## anatase TiO2 in I4_1/amd, under uniaxial strain of -1.5% in the [100] direction
LAK results
median optical transition energy E_med: 6.019 eV
strain-induced change in total energy: 2.537 meV atom⁻¹
uniaxial stress (tension positive): -4.534 GPa

## Na2YAsO4 in P2/m
r²SCAN results
median optical transition energy E_med: 6.555 eV

## ZnInAsSe in R3m, +4.5% biaxial strain in the (0001) plane
r²SCAN results
median optical transition energy E_med: 3.881 eV
strain-induced change in total energy: 36.00 meV atom⁻¹
mean biaxial stress (tension positive): 4.560 GPa

## K2SBr3F3 in Fmm2
r²SCAN results
median optical transition energy E_med: 4.371 eV

## monoclinic KCN in Cc, pressure: 2 GPa
r²SCAN results
median optical transition energy E_med: 10.94 eV

## tetragonal ThCuNO in P4/nmm
BEEF-vdW results
median optical transition energy E_med: 4.345 eV

## SrN6 in P21/m, +1.5% uniaxial strain along [100]
OFR2 results
median optical transition energy E_med: 5.606 eV
strain-induced change in total energy: 0.769 meV atom⁻¹
uniaxial stress (tension positive): 0.952 GPa

## tetragonal Mg3BN3 in P4/mmm, (001) in-plane biaxial strain of -2%
mBJ results
median optical transition energy E_med: 9.112 eV

## tetragonal AgAlGeS4 in I-4
TASK results
median optical transition energy E_med: 7.620 eV

## Ge2Bi2S5 in P-3m1, -1.2% biaxial strain in the (0001) plane
r2SCAN+rVV10 results
median optical transition energy E_med: 2.869 eV
strain-induced change in total energy: 2.479 meV atom⁻¹
mean biaxial stress (tension positive): -1.392 GPa

## PbGe3Te4 in R3m, at 3 GPa
r²SCAN results
median optical transition energy E_med: 1.970 eV

## tetragonal CsInSe in P4/nmm
HSE06+BSE results
median optical transition energy E_med: 3.289 eV

## rhombohedral Ca2OsBiO6 in R-3, (0001) biaxial strain, ε_∥ = -3%, ε_⊥ = 0
HSE12 results
remark: doubtful: the result may have an error that comes from the set-up or the analysis
median optical transition energy E_med: 7.628 eV

## triclinic BeAg2GeTe3S in P1, in the BeAg2SnTe3S lattice
PBEsol results
median optical transition energy E_med: 2.611 eV

## orthorhombic GaAlSbAs in Pmm2
TASK results
median optical transition energy E_med: 4.713 eV

## tetragonal SO3 in P-42_1c
r2SCAN+D3(BJ) results
median optical transition energy E_med: 11.55 eV

## monoclinic BaSrO4 in C2/m, pressure: 12 GPa
PBEsol results
median optical transition energy E_med: 9.942 eV

## tetragonal Ca3Ga2O6 in I4/mmm, under uniaxial strain of +2% in the [100] direction
r²SCAN results
median optical transition energy E_med: 9.080 eV
strain-induced change in total energy: 0.631 meV atom⁻¹
uniaxial stress (tension positive): 0.918 GPa

## cubic K3ScF6
PBEsol results
median optical transition energy E_med: 13.79 eV

## triclinic Cu2ZnSiTe4 in P1
PBEsol results
median optical transition energy E_med: 2.967 eV
ΔE vs. I-42m order: 4.323 meV atom⁻¹

## orthorhombic In2GaAlN4 in Amm2, under uniaxial strain of +1% in the [100] direction
PBEsol results
median optical transition energy E_med: 5.700 eV
strain-induced change in total energy: 0.846 meV atom⁻¹
uniaxial stress (tension positive): 2.073 GPa

## HfPtS3Te in P3m1
HSE06+BSE results
median optical transition energy E_med: 2.969 eV

## double perovskite Ba2MgWO6
HSE06 results
median optical transition energy E_med: 10.26 eV

## HgZnSSe in P63mc
Hartree-Fock results
median optical transition energy E_med: 12.92 eV